Computed values

amorphous InGaZnO4 of low density (4.75 g/cm³), In atom (bonded to 6 O; 3.63 Å from the defect) at an O vacancy holding one H (charge -1; as H on metal; the missing O was bonded to 2 Ga and 1 Zn; nearest metals Zn at 1.7 Å, Ga at 1.7 Å, Ga at 2.9 Å, Ga at 3.5 Å and In at 3.8 Å) by LAK on r²SCAN geometries (remark: such values missed their lab check, which had only other elements; a learned potential made the glass; metals trap two of the electrons, and in HSE06 such forms are almost never as stable as charge +1; the sign means little, as η is near 1) → ¹¹⁵In quadrupolar coupling constant C_Q -223 MHz